DFT results

1. hydroxylated bixbyite In2O3(111), with 3.4 bridging OH per nm², surface In atom (bonded to 5 O; 1.5 Å below the adsorbate-free surface's top heavy atom) beside the adsorbed product of the step O-H* + AlCl3 → O-AlCl2* + HCl, coverage 0.56 per nm²: r2SCAN ΔSCF on r2SCAN+rVV10 geometries (remark: its lab check passed, but had no case like this; its calibration, in a metal, may not carry over; the product may have lower forms) In 3d5/2 binding energy (referenced to the vacuum level of the adsorbate-free surface, calibrated to one measured line) 448.76 eV
2. hydrogen-passivated Si₀.₅Ge₀.₅(100)-2×1 surface (one H on each dimer atom), In atom (in C2H6In; bonded to 2 C, and to Si of the surface) of the adsorbed product of the step Si-H* + InMe3 → Si-InMe2* + CH4, adsorbate coverage of 0.82 per nm²: HSE06 ΔSCF on r2SCAN+rVV10 geometries (remark: its lab check passed, but had no case like this; one random arrangement of the alloy; its calibration, in a metal, may not carry over; the product may have lower forms) In 3d5/2 binding energy (referenced to the vacuum level of the adsorbate-free surface, calibrated to one measured line) 449.17 eV
3. bare InP(110), surface In atom (bonded to 3 P, and to N of the adsorbate; 0.3 Å below the adsorbate-free surface's top heavy atom) beside intact adsorbed HfCp(NMe2)3, coverage 0.68 per nm²: PBEsol ΔSCF on r2SCAN+rVV10 geometries (remark: its lab check passed, but had no case like this; its calibration, in a metal, may not carry over) In 3d5/2 binding energy (referenced to the vacuum level of the adsorbate-free surface, calibrated to one measured line) 449.01 eV
4. hydroxylated wurtzite ZnO(0001), with 5.6 bridging OH per nm², In atom (in C5H13InNO; bonded to C and O, and to 2 O of the surface) of the adsorbed product of the step O-InMe(dmp)* + H2O → O-In(OH)(dmp)* + CH4 (earlier: InMe2(dmp) binds at O-H and loses Me as CH4; dmp = 3-dimethylaminopropyl), coverage 0.92 per nm²: HSE06 ΔSCF on r2SCAN+rVV10 geometries (remark: its lab check passed, but had no case like this; the slab has an unscreened polarization field; the slab's own field lowers the top's lines by roughly 0.2 eV against the substrate's; its calibration, in a metal, may not carry over; the product may have lower forms) In 3d5/2 binding energy (referenced to the vacuum level of the adsorbate-free surface, calibrated to one measured line) 447.43 eV